Calculated properties

the study of adsorption in HSE06 (starting from r²SCAN+rVV10's structures) predicts that AgCuReCl6(0001) surface (R-3) has a CO adsorption energy (HSE06) of -0.51 eV. the study of adsorption in HSE06 (starting from r²SCAN's structures) gives ZnAlSbTe(11-20) surface (R3m) (slab: large) a CO adsorption energy (HSE06) of -0.49 eV. the study of adsorption in HSE06 (starting from r²SCAN's structures) gives Y3Pt4Al7(112) surface (C2/m) a CO adsorption energy (HSE06) of -1.29 eV. the study of adsorption in HSE06 (starting from r²SCAN's structures) gives CuGaSiSe4(100) surface (I-4) (slab: large) a CO adsorption energy (HSE06) of -0.59 eV. the study of adsorption in HSE06 (starting from r²SCAN's structures) predicts that rutile palladium(II) fluoride(101) surface (slab: large) has a CO adsorption energy (HSE06) of -0.80 eV. the study of adsorption in HSE06 (starting from r²SCAN+rVV10's structures) gives the (110) surface of AgAl2Br8 (C2/m) a CO adsorption energy (HSE06) of -0.01 eV. the study of adsorption in HSE06 (starting from r²SCAN's structures) gives Ruddlesden-Popper strontium orthotitanate(001) surface (I4/mmm) (slab: large) a CO adsorption energy (HSE06) of -0.83 eV. the study of adsorption in HSE06 (starting from r²SCAN's structures) gives the (100) surface plane of lenaite (silver iron sulfide) a CO adsorption energy (HSE06) of 0.06 eV. the study of adsorption in HSE06 (starting from r²SCAN+rVV10's structures) predicts that the (011) surface of PtGe2Si3As2 (P-1) (slab: large) has a CO adsorption energy (HSE06) of -0.81 eV. the study of adsorption in HSE06 (starting from r²SCAN+rVV10's structures) predicts that Ca3HfP2Se2(021) surface (Cmmm) has a CO adsorption energy (HSE06) of -0.54 eV. the study of adsorption in HSE06 (starting from r²SCAN+rVV10's structures) gives HfGeSe3(001) surface (Pnma) a CO adsorption energy (HSE06) of 0.02 eV. the study of adsorption in HSE06 (starting from r²SCAN's structures) predicts that stannite CuZn2GaS4(101) surface (slab: large) has a CO adsorption energy (HSE06) of -0.63 eV. the study of adsorption in HSE06 (starting from r²SCAN+rVV10's structures) predicts that the (010) surface of Ag2MoO4 (Cmcm) (slab: large) has a CO adsorption energy (HSE06) of -0.21 eV. the study of adsorption in HSE06 (starting from r²SCAN+rVV10's structures) gives the (100) surface plane of ZnTe (zinc telluride) (P4_2/mnm) (slab: large) a CO adsorption energy (HSE06) of -0.10 eV. the study of adsorption in HSE06 (starting from r²SCAN's structures) gives the (100) surface of BeZn2P6 (Pna21) a CO adsorption energy (HSE06) of -0.79 eV. the study of adsorption in HSE06 (starting from r²SCAN's structures) predicts that ZnAlSbSe(11-20) surface (R3m) (slab: large) has a CO adsorption energy (HSE06) of -0.46 eV. the study of adsorption in HSE06 (starting from r²SCAN's structures) predicts that V6Rh27Cd17Zn12Ge(001) surface (Fmm2) (remark: on one of two sides that nearly tie) has a CO adsorption energy (HSE06) of -0.09 eV and a HSE06 adsorption energy of H relative to that of CO of -0.01 eV. the study of adsorption in HSE06 (starting from r²SCAN's structures) predicts that Ba2ZnP2(010) surface (Ibam) has a CO adsorption energy (HSE06) of -0.47 eV. the study of adsorption in HSE06 (starting from r²SCAN+rVV10's structures) gives CuBeGaSeS2(010) surface (Cc) (slab: large) a CO adsorption energy (HSE06) of -0.55 eV. the study of adsorption in HSE06 (starting from r²SCAN's structures) gives Cu2Zn3SiS6(10-10) surface (P31m) (slab: large) a CO adsorption energy (HSE06) of -0.47 eV. the study of adsorption in HSE06 (starting from r²SCAN+rVV10's structures) predicts that WFeGe(110) surface (F-43m) (slab: large) has a CO adsorption energy (HSE06) of -2.77 eV. the study of adsorption in HSE06 (starting from r²SCAN+rVV10's structures) gives the (10-1) surface plane of ReBr3 (rhenium(III) bromide) (P2_1/m) (slab: large) a CO adsorption energy (HSE06) of -0.27 eV. the study of adsorption in HSE06 (starting from r²SCAN+rVV10's structures) gives Sc2HfGe4Se9(-111) surface (P-1) (slab: large) a CO adsorption energy (HSE06) of -0.52 eV. the study of adsorption in HSE06 (starting from r²SCAN+rVV10's structures) predicts that Na4CuSc2In3ZrS12(001) surface (P2/m) has a CO adsorption energy (HSE06) of 0.00 eV. the study of adsorption in HSE06 (starting from r²SCAN+rVV10's structures) predicts that ordered Hg0.25Zn0.75Te(120) surface (Pmn2_1) has a CO adsorption energy (HSE06) of -0.14 eV. the study of adsorption in HSE06 (starting from r²SCAN's structures) predicts that the (110) surface of AgScHfSe2S2 (P4122) (slab: large) has a CO adsorption energy (HSE06) of -0.55 eV. the study of adsorption in HSE06 (starting from r²SCAN's structures) gives the (10-10) surface of wurtzite GeSi (P63mc) (slab: large) a CO adsorption energy (HSE06) of -0.59 eV.